First-principles data

Compound  Symmetry  System  Theory  Result
Zn₂MgCl₆  #12  -  CAM-B3LYP  calculated band-gap energy 8.98 eV
Ga₃In₃PSb₅  #25  biaxial ε∥ = -2.4%, (001) plane  TM  density of states within about 0.4 eV of the Fermi energy 0.375 states/eV per atom
AlNiMnNb  #216  using the NbMnIrAl cell parameters  r2SCAN+rVV10  total magnetic moment per atom 0.70 μB/atom
Zn₃Ag₅  #10  -  r2SCAN+rVV10  density of states within about 0.2 eV of the Fermi energy 0.231 states/eV per atom